DFT results

* Na$_{2}$Ba$_{2}$BiSb [P$\bar{4}$m2, no. 115]: PET-MAD-S 1.6 (machine-learned potential) incompressibility 22 GPa
* ScPdAs [F-43m]: GGA-PBEsol incompressibility 121 GPa
* Pb3SnSTe3 [R3m]: GGA-PBEsol incompressibility 49 GPa
* VWP$_{2}$ [Imm2, no. 44]: PET-MAD-S 1.6 (machine-learned potential) incompressibility 200 GPa
* Sc$_{2}$ZrPdPt$_{2}$ [C2/c, no. 15]: GGA-PBEsol incompressibility 144 GPa
* InAsO$_{4}$ [I4$_{1}$/a, no. 88]: GGA-PBEsol incompressibility 155 GPa
* ordered YTe$_{0.25}$Se$_{0.75}$At [Cm, no. 8]: rVV10 incompressibility 25 GPa
* Mg$_{2}$Zn$_{3}$CdS$_{2}$Se$_{4}$ [P1, no. 1]: GGA-PBEsol incompressibility 60 GPa